Simulation summary

Calculations on Al4PAsSb2 (Pm) with DFT-LDA yield a conduction-band effective mass of 0.29 m0.

Calculations on ordered Sc0.25Al0.75N (P3m1, trigonal) with DFT-LDA yield a conduction-band effective mass of 0.95 m0.

Calculations on ordered MgS0.5Te0.5 (P4/mmm, tetragonal) (external pressure of 8 GPa) with DFT (PBEsol) yield a conduction-band effective mass of 0.27 m0.

With r2SCAN meta-GGA, we obtain for cubic scandium(III) oxide (+3.38% shear deformation between [001] and [110]) a conduction-band effective mass of 1.17 m0.